First-principles data

## InGaZnO₄ in the amorphous state, O atom (bonded to 1 In, 1 Ga and 2 Zn; 2.85 Å from the defect) at interstitial H (charge +1; as a hydroxyl; nearest metals Zn at 2.2 Å, In at 2.6 Å, Ga at 2.7 Å, In at 2.8 Å and Ga at 2.9 Å)
r2SCAN meta-GGA results
remark: not checked against measurements; a learned potential made the glass; without the cell's charged background, about 0.2 eV higher per unit of positive charge; with the core hole its sign may differ
O 1s binding energy shift in the initial-state approximation, relative to the O mean in the pristine film: 0.56 eV
initial-state O 1s core-level shift (CLS) from the same atom's binding energy in the pristine structure: 0.00 eV

## α-cristobalite SiO₂ cut along the (101) plane and hydroxylated to 4.9 Q³ Si–OH groups per nm², etch step (*O)2SiF2 + PF3(g) → (*O)SiF3 + *OPF2 (PF3 breaking the Si-O back bond; once the site has reacted with 1 HF), simulation box with 1.63 nm² in-plane area
r2SCAN+rVV10 results
pre-reaction highest occupied energy level of the slab with respect to vacuum: -8.20 eV
vacuum-referenced lowest unoccupied eigenvalue of the slab prior to the step: -1.59 eV
change in outward dipole moment per cell from the initial surface to the transition state: -0.15 e Å

## amorphous Ta2O5 with 4.7 OH per nm², bis(ethylcyclopentadienyl)ruthenium adsorbed on a full inhibitor layer of acetylacetone (enol) (bound by Hacac + OH* → C5H7O2* + H2O; 3.1 per nm²), 1.27 nm² cell, gas at 10 Pa
transition-state theory on r2SCAN+rVV10 results
remark: not checked against measurements; crowded by its periodic images; one patch of a glass that a learned potential made; the slab has a lower form; with estimated vibrations
log10 of the fractional coverage of physisorbed or chemisorbed intact molecules in equilibrium with the gas at 250 °C, not counting reactions: -6.4

## c-elemental silicon, Ge interstitial defect (Geᵢ), charge +1, spin 1/2, about C3v symmetry, nucleus: Si with 4 Si at 2.35 to 2.41 Å, 2.97 Å from the atom with the most spin, mean of 3 alike
HSE06 hybrid DFT results
remark: this charge is never the stable one; probably depends on the cell's size; the isotropic part lacks core polarization
²⁹Si principal hyperfine coupling constant (smallest in magnitude): -13.6 MHz
middle principal silicon-29 HFC value by magnitude: -13.8 MHz
²⁹Si principal hyperfine coupling constant of largest magnitude: -16.7 MHz

## the gas-phase dissociation Si(NSi2H6)⁻ → Si⁻ + NSi2H6
ωB97M-V//ωB97X-D3(BJ) results
remark: not checked against measurements
0 K dissociation energy: 4.04 eV

## β-Si3N4 (P63/m), Si on N's site next to interstitial H, charge -1, spin 1/2, on the N site with 3 Si at a mean 1.74 Å, about C1 symmetry, nucleus: Si with 1 H at 1.57 Å and 3 Si at 2.14 to 2.22 Å, part of the defect and with the most spin
DD-PBE0 on HSE06 geometries results
remark: this charge is never the stable one
net spin within the atom's Voronoi cell: 0.254 electrons

## baddeleyite-type hafnium(IV) oxide, N–Sn defect pair (Nᵢ–Sn_Hf), -1 charge state, on the oxygen site with 3 hafnium neighbors between 2.04 and 2.14 Å
r2SCAN meta-GGA results
Bader charge on a single O atom at 1.4 Å from the defect centre: -0.87 e
Bader charge on a single O atom at 2.2 Å from the defect centre: -1.28 e
Bader charge on a single O atom at 2.5 Å from the defect centre: -1.30 e
Hf Bader charge (mean of 2 atoms, 2.6 Å from defect centre): 2.59 e
Bader charge on a single O atom at 2.7 Å from the defect centre: -1.34 e
Bader charge on a single O atom at 2.9 Å from the defect centre: -1.34 e

## bare Ru(0001), (2,4-dimethylpentadienyl)(ethylcyclopentadienyl)ruthenium adsorbed on a full inhibitor layer of bis(dimethylamino)dimethylsilane (bound by SiMe2(NMe2)2 → SiC6H17N2* + ½ H2; 1.9 per nm²), 1.57 nm² cell
r2SCAN+rVV10 results
remark: not checked against measurements
adsorption energy of the intact molecule, negative when bound: -0.82 eV

## SiH₃/Mo(111) adsorption system
rev-vdW-DF2 results
shortest Si–Mo bond length between adsorbate and surface: 2.46 Å
shortest H–Mo bond length between adsorbate and surface: 1.96 Å
longest silicon-hydrogen bond length in the adsorbate: 1.64 Å

## ordered Hf₀.₅Zr₀.₅O₂ (No. 7), W substituting for Hf (W_Hf), net spin moment: 0 μB for charge +2, 1 μB for charge +1
HSE06 hybrid DFT results
remark: the host also self-traps holes; such barriers missed their lab check, and real ones can be far lower
classical barrier to hole trapping by the defect in charge state +1, from configuration-coordinate curves: 1.33 eV
Marcus barrier for hole capture in charge state +1: 1.14 eV

## amorphous Al2O3 with 7.2 OH per nm², reaction O-H* + AlMe2(OiPr) → O-AlMe2* + iPrOH (AlMe2(OiPr) = isopropoxodimethylaluminium), 1.11 nm² cell
r2SCAN+rVV10 results
remark: this method missed its lab check on barriers; an unconfirmed saddle; includes a surface proton's move; one patch of a glass that a learned potential made; the slab has a lower form
energy barrier with respect to the adsorbed state: 0.25 eV

## amorphous oxide with a metal composition of In:Ga:Zn = 1:4:1, O atom (bonded to 2 Ga and 1 Zn; 3.34 Å from the defect) at interstitial H (charge +1; as a hydroxyl; nearest metals Ga at 2.5 Å, Zn at 2.5 Å, In at 3.0 Å, Ga at 3.4 Å and In at 3.4 Å)
r2SCAN meta-GGA results
remark: such values missed their lab check; a learned potential made the glass; the sign means little, as η is near 1
¹⁷O NMR quadrupolar coupling parameter C_Q: 4.42 MHz
EFG asymmetry parameter η: 1

## aqueous equilibrium [WO2F(OH)2(H2O)]⁻ ⇌ [WO3F(OH)]²⁻ + H2O + H⁺
PBE0-D3(BJ)/SMD//B3LYP-D4 with no outer waters and a literature proton hydration energy results
remark: the same calculation in ωB97M-V/SMD missed its lab check; the method's mean absolute error on like measurements is 4.1 log units
pK_a at 25 °C: 10.6

## the gas-phase dissociative ionization e⁻ + SnF2Br → SnF2 + Br⁺ + 2 e⁻
PBE0-D3(BJ)//ωB97X-D3(BJ) results
remark: not checked against measurements
reaction threshold energy from thermochemistry at 0 K: 12.94 eV